crystal  symmetry  functional  result
tetragonal Mg$_2$Rh$_5$SnB$_2$  P4/mbm  r²SCAN  EFG tensor eigenvalue V$_{zz}$ for B 0.29 ×10²¹ V/m²; EFG asymmetry parameter η at the B site 0.36; magnitude of the B quadrupole coupling constant 0.285 MHz; highest-frequency B NQR line 0.146 MHz
tetragonal SrLa$_2$YFe  P4/mmm  r²SCAN  EFG tensor eigenvalue V$_{zz}$ for Sr 1.61 ×10²¹ V/m²; EFG asymmetry parameter η at the Sr site 0.00; magnitude of the Sr quadrupole coupling constant 11.9 MHz; highest-frequency Sr NQR line 1.98 MHz; EFG tensor eigenvalue V$_{zz}$ for La -2.95 ×10²¹ V/m²; EFG asymmetry parameter η at the La site 0.91
triclinic ordered ReTe$_{1.5}$Se$_{0.5}$  P-1  r²SCAN+rVV10  EFG tensor eigenvalue V$_{zz}$ for Se -10.6 ×10²¹ V/m²; EFG asymmetry parameter η at the Se site 0.08
Sr4Mg3Pd2  C2/m  r²SCAN  EFG tensor eigenvalue V$_{zz}$ for Pd -4.99 ×10²¹ V/m²; EFG asymmetry parameter η at the Pd site 0.87; magnitude of the Pd quadrupole coupling constant 79.6 MHz; highest-frequency Pd NQR line 21.5 MHz